Computed values

Task: estimate the PET-OMAD-S (machine-learned potential) result for orthorhombic platinum silicide [Pnma] (remark: without LO-TO splitting).
Answer: highest-frequency Γ mode without LO–TO splitting 415 cm-1

Q: What does DFT-PBEsol give for IrCuAl [P3m1]?
A: The orientationally averaged ρλ figure of merit is 10.26 10⁻¹⁶ Ω m², the bulk resistivity × MFP, basal plane is 9.568 10⁻¹⁶ Ω m², the c-axis resistivity scaling figure of merit (ρ_0λ) is 12.01 10⁻¹⁶ Ω m², the Hill-averaged Poisson ratio is 0.314, the polycrystalline longitudinal sound velocity is 5.125 km/s and the polycrystalline transverse sound velocity is 2.669 km/s.

Q: What does DFT-PBE give for rock salt scandium nitride?
A: The G_VRH is 155.8 GPa, the E_Hill is 370.8 GPa, the elastic stiffness constant C11 is 387.5 GPa, the elastic stiffness constant C12 is 104.9 GPa, the elastic stiffness constant C44 is 166.4 GPa and the highest phonon frequency at q = 0 for the cell used in the calculation is 528.2 cm-1.

Task: estimate the WC result for GaAl₃N₂As₂ [P-4m2].
Answer: atomic volume 16 Å³ per atom